Computed values

beta-Si3N4 [P6_3/m, #176], Sb_N, N site in a shell of 3 Si, mean radius 1.74 Å, charge states +3 and +2 with net moments of 1 μB and 0 μB respectively, the +2 state being metastable | HSE06 (remark: it has rearranged away from the named sites; such energies were too low in their lab check) | vertical emission energy for recombination of a conduction band electron with the defect in charge state +3: 4.40 eV | vertical absorption energy for exciting a valence band electron to the defect at charge +3: 1.36 eV
amorphous SiO2 with 4.1×10¹⁴ OH/cm², reaction [C2H3O2]* + MoOF4 → F* + [C2H3O2]MoOF3 at a full inhibitor layer of acetic acid (bound by AcOH + OH* → C2H3O2* + H2O; 3.4 per nm²), simulation cell cross-section 1.45 nm² | ωB97M-V//r2SCAN+rVV10 (remark: not checked against measurements; one patch of a glass that a learned potential made; the slab has a lower form) | reaction energy from the separated reactants to the adsorbed products: -1.12 eV | ΔE_rxn (separated reactants → separated products): -0.20 eV
CO adsorbed on Rh(111) precovered with 4.0 CHC per nm², 1.01 nm² cell | r2SCAN+rVV10//rev-vdW-DF2 (remark: the same calculation in rev-vdW-DF2 missed its lab check on clean surfaces; the surface itself rearranges; the slab's lower magnetic state isn't used) | surface binding energy of the adsorbate, Eb (negative if bound): -2.45 eV | adsorption energy difference from the bare surface (positive if weaker): -0.15 eV
aqueous cleavage of the Si-C bond of Si(OH)3-C≡CH (a cluster model of a low-k film, as made or after a plasma) by water, 3 additional explicit water molecules, pure water, associative mechanism | LC-ωPBE-D3(BJ)/SMD//B3LYP-D4 (remark: this method missed its lab check) | relative Gibbs energy of the pre-reactive complex (25 °C, separated reactants as zero): 11.5 kJ/mol | first transition-state Gibbs energy referenced to infinitely separated reactants (silicon–oxygen bond formation and 2 hydrogen transfers, 25 °C): 79.2 kJ/mol | G(adduct intermediate) − G(separated reactants) at 25 °C: 75.6 kJ/mol | ΔG(25 °C) for separated reactants → TS2 (2 H transfers accompanying Si–C cleavage): 110.2 kJ/mol | ΔGPC relative to isolated reactants (T = 25 °C): -47.7 kJ/mol
polar o-phase (Pca21) HfO2 (011) film with 8 layers of metal ions and vacuum on both sides, polar along c, each face carrying 3 NH3 per 37 Å² surface cell | one-shot HSE06 on r2SCAN+rVV10 orbitals and geometries (remark: not checked against measurements; some molecules are loosely bound and turn easily; sensitive to the arrangement of H; the k-mesh can miss a band edge) | IP of the P+ surface: 4.04 eV | VBM depth below the vacuum level of the negative polar face: 5.22 eV | electron affinity (EA) on the face with positive polarisation charge: 0.78 eV | EA of the negatively polarized surface: 1.96 eV | theoretical E_gap (counting any surface states): 3.25 eV
am-Ga2O3, O atom (neighbours Ga at 1.77 Å (which has 4 O), Ga at 1.94 Å (3 O), Ga at 1.95 Å (6 O); 3.23 Å from the defect) at an O vacancy (charge 0; the missing O was bonded to 3 Ga; nearest metals Ga at 1.7 Å, Ga at 1.9 Å, Ga at 3.1 Å, Ga at 3.2 Å and Ga at 3.7 Å) | LAK with a full core hole on r2SCAN geometries (remark: such values missed their lab check; a learned potential made the glass; includes a lasting rearrangement of the glass) | chemical shift of the O K absorption edge onset vs. the same atom with the defect absent: -0.54 eV | centre-of-gravity shift of the O K-edge absorption spectrum with respect to the same atom in the defect-free cell: 0.08 eV
B3 AlAs, Sr_Al | r2SCAN with HSE06 band edges (remark: this method missed its lab check) | highest thermodynamically stable charge state: 1 e | lowest value of q among the stable charge states: -1 e
CH4 adsorbed on bare Co(0001), coverage 1.19 per nm², intact | r2SCAN+rVV10 | shortest non-bonded adsorbate H to surface Co distance: 2.88 Å | largest-magnitude change in C-H bond length on adsorption (signed): 0.004 Å
transition state of the gas-phase oxygen transfer MoO2Cl2 + CO → MoOCl2 + CO2, triplet pathway | ωB97X-D3(BJ) | unsigned imaginary frequency νi: 397 1/cm | length of the additional Mo-C bond between the two reactants: 2.28 Å | Mayer bond order for the additional inter-reactant Mo-C bond: 0.31 | q_Hirshfeld (first reactant fragment): -0.19 e | integrated spin density on the atoms of reactant 1: 1.76
polar o-HfO2 co-doped on the cation sublattice with In (3.12%) and Nb (3.12%), stress-free, one Hf30InNbO64 SQS, most favourable unconstrained ferroelectric reversal path identified in a cell of 32 f.u. | r2SCAN (remark: not checked against measurements) | ferroelectric switching barrier: 64.1 meV per formula unit
Si dangling bond (backed by two Si and one O) near the interface of SiO2 on Si(001) under 1.5% biaxial tension, 0.7 Å into the Si from interface 2, total charge 0, reaction: Si• + H2 → Si-H + H | HSE06 (remark: one path at one site in one model; the released atom ends up bonded, not free; this method missed its lab check) | initial-state energy relative to the isolated neutral dangling bond and gas-phase H2: 0.56 eV | energy at the top of the minimum-energy path relative to the unreacted neutral dangling bond and isolated H2: 1.08 eV | reaction energy for infinitely separated reactants and products: 1.17 eV
In2O3(111) (bixbyite, Ia-3, fluorinated surface, 3.4 F/nm²), reaction In* + 3 F* + 2 Zn(C2H5)2(g) → In vacancy + InF(C2H5)2(g) + 2 ZnF(C2H5)(g) at a top In atom (originally bonded to 3 O and 3 F), 1.78 nm^2 surface supercell | ωB97M-V//r2SCAN+rVV10 (remark: r2SCAN+rVV10 missed its lab check on which materials etch) | overall reaction energy, normalised to the number of atoms removed: 5.49 eV
a-InGaZnO (In:Ga:Zn = 2:1:1), H atom (neighbours Zn at 1.93 Å (which has 4 O), In at 2.12 Å (5 O), In at 2.19 Å (5 O); nearest O at 2.81 and 2.84 Å) at an O vacancy holding one H (charge +1; as H on metal; the missing O was bonded to 2 In and 2 Zn; nearest metals Zn at 2.0 Å, In at 2.2 Å, In at 2.2 Å, Zn at 2.5 Å and Zn at 3.5 Å) | LAK on r2SCAN geometries (remark: such values missed their lab check, which had only other elements; a learned potential made the glass) | ²H quadrupole coupling constant C_Q: -0.022 MHz | asymmetry ηQ of the quadrupole coupling tensor: 0.57
acetic acid adsorbed on Si0.5Ge0.5(100)-(2×1), with one H on each dimer atom, molecular adsorption, coverage 0.82 nm⁻² | ωB97M-V//r2SCAN+rVV10 (remark: not checked against measurements; one random arrangement of the alloy; at best metastable, as a reacted form is lower in r2SCAN+rVV10) | adsorption energy, negative when adsorption is favourable: -0.44 eV
a-InGaZnO (In:Ga:Zn = 1:3:6), O atom (bonded to 1 In, 1 Ga and 1 Zn; 2.97 Å from the defect) at an O vacancy holding two H (charge 0; as two H on metals; the missing O was bonded to 1 In, 1 Ga and 2 Zn; nearest metals Ga at 1.8 Å, Zn at 1.8 Å, Zn at 2.5 Å, In at 2.9 Å and Zn at 3.5 Å) | LAK on r2SCAN geometries (remark: such values missed their lab check; a learned potential made the glass; includes a lasting rearrangement of the glass) | C_Q(¹⁷O): 3.89 MHz
non-crystalline SiCN hydrogenated to 21 at.% H (cell formula Si46N32C26H28), one CH4 molecule, bottleneck in one amorphous cell, ringed by 11 Si, 5 C and 6 N atoms, centred 1.82 Å from the closest atom of the unperturbed matrix, shortest contact d(H–H) = 1.73 Å | PBE0-D3(BJ) on r2SCAN+rVV10 geometries (remark: not checked against measurements; the glass is a bond-switching model; for the intact gas, which may also react with the glass; counted from a lower form of the glass) | migration energy Em (deepest site to the peak of the lowest-barrier path across the glass): 1.21 eV
gas-phase reaction GeCl2(OiPr)2 → GeCl2(OiPr) + OiPr | ωB97M(2)//PBE0-D3(BJ) (remark: not checked against measurements) | reaction enthalpy for bond cleavage at 298 K: 380.9 kJ/mol
ZnInGaO4 [R3m, #160], Li_i, modeled as ordered, 1 x 10^20 defects per cm^3 of charge +1, ignoring phonon scattering by free carriers, mean over all directions | PBEsol (partly with r2SCAN force constants) + T-matrix and Boltzmann transport (remark: the same calculation in r2SCAN missed its lab check on dopants that give free carriers; the defect's scattering is probably a little low; the real, disordered material conducts heat much less well) | lattice thermal conductivity at room temperature with defect scattering from force-constant changes only (defect mass neglected): 20.6 W m⁻¹ K⁻¹
a-InGaZnO (In:Ga:Zn = 2:2:1), O atom (bonded to 1 Ga and 2 Zn at 1.84 to 1.92 Å), pristine structure from quench run 8 | r2SCAN with semicore states (remark: such values missed their lab check; a learned potential made the glass) | C_Q(¹⁷O): 4.66 MHz
N dangling bond (backed by three Ga) near the interface of Al2O3 on Al0.25Ga0.75N(0001), 1.0 Å into the Al0.25Ga0.75N from interface 2, the N face, (000-1), of Al0.25Ga0.75N against Al2O3, total charge 0, reaction: N• + H2 → N-H + H | HSE06 (remark: one path at one site in one model; not checked against measurements) | initial-state energy relative to the isolated neutral dangling bond and gas-phase H2: 0.58 eV | EFS − E(DB⁰) − E(H2, gas): 0.01 eV | reaction energy for infinitely separated reactants and products: -0.29 eV
H3PO4-assisted hydrolysis of the Si–O bond in Si(OH)3-OGa(OH)2(H2O) (gallium silicate cluster model) in aqueous solution, with 3 extra explicit water molecules and 1 M etchant, via an associative route | ωB97M-V/C-PCM//B3LYP-D4 (remark: this method missed its lab check; includes the metal's uptake of water; the metal may hold too few waters; forms with a further bridge, which can be much lower, were left out) | relative Gibbs energy of the pre-reactive complex (25 °C, separated reactants as zero): -14.8 kJ/mol | Gibbs free energy of the first intermediate (adduct) relative to the separated reactants at 25 °C: 49.8 kJ/mol | Gibbs free energy of TS2 (2 H transfers) relative to the separated reactants at 25 °C: 46.8 kJ/mol | relative Gibbs energy of the adduct INT2 (25 °C, separated reactants as zero): 49.1 kJ/mol | free energy of the third transition state (2 hydrogen transfers) relative to the isolated reactants at 25 °C: 52.8 kJ/mol | relative free energy ΔG of the adduct INT3 at 25 °C with the separated reactants as reference: 59.7 kJ/mol
PH3 on a hydroxylated hexagonal La2O3(0001) slab with 10.0 surface OH per nm², molecular adsorption, coverage 0.83 nm⁻² | rev-vdW-DF2//r2SCAN+rVV10 (remark: not checked against measurements; one of several forms of this termination; the surface is metastable, as it has a lower form; a bond of the surface opens) | adsorption energy, negative when adsorption is favourable: -0.32 eV
interstitially incorporated P in amorphous TaN, initial guess: largest voids, structure relaxed, mean across sites | PBEsol on r2SCAN geometries (remark: not checked against measurements; a learned potential made the glass; the glass settled further at some sites) | E_sol vs. bulk P: -0.12 eV
gas-phase dissociative electron attachment e⁻ + W(tBu)F5 → W(tBu)F4 + F⁻ | PBE0-D3(BJ)//ωB97X-D3(BJ) (remark: not checked against measurements) | thermochemical onset at 0 K: 0.94 eV
Sc-substituted wurtzite GaN (50% cation-site substitution), (0001) layer biaxially strained by -1%, one Ga24Sc24N48 quasirandom cell, no configurational averaging | HSE06 on r2SCAN+rVV10 geometries (remark: this method missed its lab check) | theoretical E_gap (counting any defect levels): 4.01 eV
Ta [Im-3m, #229], monocrystalline with (110) top facet, current flow along [1-11], zero surface specularity | r2SCAN + a Boltzmann size-effect model | thin-film resistivity at 295 K and 5 nm thickness: 17.8 micro-ohm cm | thin-film resistivity at 295 K and 10 nm thickness: 15.8 micro-ohm cm | thin-film resistivity at 295 K and 20 nm thickness: 14.8 micro-ohm cm
Al substituting for Cu at the metastable form of the coincidence interface of Al-terminated θ-CuAl2(001) with Ta-terminated WC-type TaN(0001), interface area per antisite atom 1.08 nm², commensurate at 3:15 surface cells, 15° twist, TaN strains 0.1% / -3.7% | r2SCAN (remark: not checked against measurements; an idealized interface, with no sites tried inside the TaN; the clean interface may be only metastable; the fracture surfaces are metastable; a lower, rearranged form on a fracture surface isn't counted; the host has moments that may be an artifact; the conductor would break within itself first) | free-surface segregation energy from a substitutional site in bulk CuAl2 (negative if bound) (antisite atom on the TaN fracture surface): -1.21 eV
RhAl [Pm-3m, #221], randomly placed Ru atoms on Rh sites, mean over directions with stationary atoms, defect-to-lattice-site ratio 2.8:100, or 6% of the rhodium positions | r2SCAN + Kubo-Greenwood on PBEsol geometries (remark: not checked against measurements; the extrapolation to zero broadening is over 20% unsure; may be somewhat high, as the method gives the perfect crystal a resistivity too) | residual resistivity ρ0: 3.8 micro-ohm cm | concentration-normalised residual resistivity of the defects: 1.3 μΩ cm per % of sites
6-atom Cu cluster on single-layer hexagonal BN, most stable cluster geometry obtained, surface reaction not included | HSE06+D3(BJ)//r2SCAN+rVV10 (remark: the same calculation in r2SCAN+rVV10 missed its lab check) | per-atom dissociation energy of the supported cluster into isolated adatoms: 1.63 eV | average binding energy per atom of the supported cluster, free-atom reference (positive = bound): 1.87 eV | binding energy relative to separate adsorbed clusters of 4 and 2 atoms (positive if bound): 2.10 eV
gas-phase reaction e + GeF2Cl2 → GeF2Cl + Cl⁺ + 2e | r2SCAN-D4//ωB97X-D3(BJ) (remark: not checked against measurements) | thermochemical onset at 0 K: 16.88 eV
aqueous etch step in which water, assisted by HF, cleaves the Si-Si bond of the Si cluster model Si(OH)3-SiH3, with 3 extra explicit water molecules and 1 M etchant, via an associative route | r2SCAN-D4/SMD//B3LYP-D4 (remark: this method missed its lab check) | Δ‡G at 25 °C (greatest increase from the reactants or any preceding local minimum): 97.1 kJ/mol | log10 of the reaction rate per bond in 1/s from the Eyring equation at 25 °C with 1 M etchant: -4.2
gas-phase dissociative ionization e⁻ + HfCpMe3 → HfMe3 + Cp⁺ + 2 e⁻ | ωB97M-V//ωB97X-D3(BJ) (remark: not checked against measurements) | thermochemical onset at 0 K: 13.11 eV